Calculations on CsPH (P1) with DFT-r2SCAN yield an isotropic aggregate V_S of 1.040 km/s and a Debye characteristic temperature from elastic data of 109.1 K.
With DFT-r2SCAN, we obtain for CaCoGe (Pnma) (under 6 GPa pressure) an isotropic aggregate V_S of 3.101 km/s and a Debye characteristic temperature from elastic data of 406.3 K.
Calculations on Ag2ZnAlTe4 (Ama2) with PET-OMat-S (machine-learned potential) yield an isotropic aggregate V_S of 1.373 km/s and a Debye characteristic temperature from elastic data of 146.7 K.
Calculations on KRbNaHoF6 (P42/mmc) with SevenNet-l3i5 (machine-learned potential) yield an isotropic aggregate V_S of 2.259 km/s and a Debye characteristic temperature from elastic data of 284.6 K.
With DFT-PBEsol, we obtain for Co4PtPd2Ni3 (P4mm) an isotropic aggregate V_S of 2.939 km/s and a Debye characteristic temperature from elastic data of 429.2 K.
Calculations on Ti3CrTe6 (R-3) with DFT-PBEsol yield an isotropic aggregate V_S of 2.523 km/s and a Debye characteristic temperature from elastic data of 290.0 K.
Calculations on PdZn (Pmmn) with DFT-HSE06 yield an isotropic aggregate V_S of 1.542 km/s and a Debye characteristic temperature from elastic data of 212.6 K.
Calculations on PNO (Cc) with DFT-PBEsol yield an isotropic aggregate V_S of 4.419 km/s and a Debye characteristic temperature from elastic data of 616.9 K.
With PET-MAD-S 1.6 (machine-learned potential), we obtain for Rh4AuMg3 (I4/mmm) an isotropic aggregate V_S of 2.579 km/s and a Debye characteristic temperature from elastic data of 349.1 K.
With DFT-r2SCAN, we obtain for Fe2RhCo2NiGa2 (P-4m2) an isotropic aggregate V_S of 3.155 km/s and a Debye characteristic temperature from elastic data of 455.5 K.
Calculations on K2PbHfSe4 (P2/m) with DFT-PBEsol yield an isotropic aggregate V_S of 2.004 km/s and a Debye characteristic temperature from elastic data of 217.9 K.
With PET-OMat-S (machine-learned potential), we obtain for Ca2PdIrIn (Pnma) an isotropic aggregate V_S of 1.984 km/s and a Debye characteristic temperature from elastic data of 233.0 K.
Calculations on In4BiAs2Sb (C222) (C222 order) with MACE-MPA-0 (machine-learned potential) yield an isotropic aggregate V_S of 1.626 km/s and a Debye characteristic temperature from elastic data of 168.0 K.
With DFT-r2SCAN, we obtain for Co4Ga3Ge (R-3m) an isotropic aggregate V_S of 2.964 km/s and a Debye characteristic temperature from elastic data of 435.3 K.
Calculations on TaNbCo4 (P-3m1) (ordered P-3m1 structure with 62% unlike-atom pairs) with MACE-MPA-0 (machine-learned potential) yield an isotropic aggregate V_S of 2.477 km/s and a Debye characteristic temperature from elastic data of 354.7 K.
With DFT-r2SCAN, we obtain for MgCdHg2S4 (Pmm2) an isotropic aggregate V_S of 1.734 km/s and a Debye characteristic temperature from elastic data of 199.0 K.